## trigonal GeBi4Te7 (space group P-3m1), Ni dopant on a Bi site (site 2 of 2), 1/12 substitution
PBEsol results
remark: doubtful: it includes the strain energy of another functional's geometry
ΔE_sub: 1.50 eV

## trigonal AlAg5 (space group P-3m1)
PET-OMat-S (machine-learned potential) results
volume per atom: 17.5 Å³/atom

## tetragonal Al4CuNiCo2 (space group P4mm), Mn dopant on a Co site (site 2 of 2), 1/8 substitution
r2SCAN results
DOS near E_F (about ±0.4 eV): 0.403 states/eV per atom
spin polarisation near the Fermi level: 0.66 %
net magnetic moment of the simulation cell (spin only): 5.23 μ_B
largest local magnetic moment (spin contribution): 2.575 μ_B

## monoclinic GaIn5Y6 (space group C2/m)
HSEsol results
DOS near E_F (about ±0.4 eV): 0.440 states/eV per atom

## FrCdP (space group P4/nmm), (100) surface, 11.2 Å film
r2SCAN results
valence band maximum below the vacuum level: 3.00 eV

## ScInGaN3 (space group C2/m), Sn substituting for Ga (site 1 of 2), 1 in 4
r2SCAN results
ΔE_sub: 2.03 eV

## tetragonal Ni4Pt3Co (space group P4/mmm), Fe dopant on a Pt site (site 1 of 2), with 8.33% iron
PBEsol results
DOS near E_F (about ±0.4 eV): 1.319 states/eV per atom
spin polarisation near the Fermi level: -42.30 %
net magnetic moment of the simulation cell (spin only): 23.32 μ_B
largest local magnetic moment (spin contribution): 3.069 μ_B

## orthorhombic Sn2Ge6Se6TeS (space group Imm2)
BEEF-vdW results
remark: doubtful: the cell and its end members may not have kept one structure
excess enthalpy over a mechanical mixture of Amm2 SnGe3Se3Te and Amm2 SnGe3Se3S: 3.520 meV/atom

## tetragonal AuPd2Ca3 (space group P4/mmm)
PET-MAD-S 1.6 (machine-learned potential) results
remark: without LO-TO splitting
top zone-centre optical mode: 225 cm⁻¹

## rhombohedral Rh4SiP (space group R-3m), S dopant on a P site, 1/4 substitution
HSE06 results
DOS near E_F (about ±0.4 eV): 0.335 states/eV per atom

## tetragonal ZnScMg2 (110) (space group P4mm), 8.9 Å slab
r2SCAN results
electron work function: 3.66 eV

## Mg2GeO4 (space group Pbam), (010) surface, 4.5 Å film
PBEsol results
valence band maximum below the vacuum level: 5.78 eV

## monoclinic AgCuPd3Sb (space group Pm)
PBEsol results
volume per atom: 15.4 Å³/atom

## MgCdZn4O6 (space group P3), neutral Cd-on-Zn antisite (site 2 of 2), 36-atom cell, from the pure elements
AM05 results
remark: doubtful: it includes the strain energy of another functional's geometry
energy of formation: 1.39 eV

## orthorhombic scandium(III) sulfide (Sc2S3) (space group Fddd), (010) slab, 5.1 Å slab
LDA results
electron affinity: 4.38 eV

## rhombohedral AlGa4N2As3 (11-20) (space group R3m), 3.7 Å slab
HISS results
remark: doubtful: it includes the strain energy of another functional's geometry
specific surface energy: 0.11 J/m^2

## InGa3AsSb3 (space group Pm), P substituting for Sb (site 2 of 3), 1 in 12
SevenNet-0 (machine-learned potential) results
ΔE_sub: -0.41 eV

## double perovskite TiNiLa2O6 (010), 8.3 Å slab
r2SCAN+rVV10 results
net magnetization: 0.20 Bohr magnetons per atom

## rhombohedral Sn6AuPd3 (11-20) (space group R-3m), 8.8 Å slab
r2SCAN results
electron work function: 4.52 eV

## tetragonal SnInRh2 (100) (space group I4/mmm), 4.4 Å slab
SCAN+rVV10 results
specific surface energy: 1.33 J/m^2

## In3Ga2N5 (space group R3m), S substituting for N (site 3 of 5), 20% S
r2SCAN results
mean dopant–neighbour distance over the 4 closest atoms: 2.582 Å
relative change in volume per atom: 24.28 %

## rhombohedral Bi3La8Te4Se (space group R-3m), Mo dopant on a Bi site, 1/6 substitution
r2SCAN results
ΔE_sub: 4.03 eV

## tetragonal magnesium acetylide (MgC2) (space group P4_2/mnm), Ba dopant on a Mg site, 1/8 substitution
HSE06 results
lattice constant a: 4.080 Å
cell length c: 5.149 Å
mean dopant–neighbour distance over the 2 closest atoms: 2.672 Å
relative change in volume per atom: 12.20 %

## Pt4NiAl4Co (space group Amm2)
PBEsol+DMFT results
largest persistent d-electron local moment in the paramagnet: 0.936 μ_B
maximum equal-time d-shell moment: 1.601 μ_B
effective mass enhancement: 2.128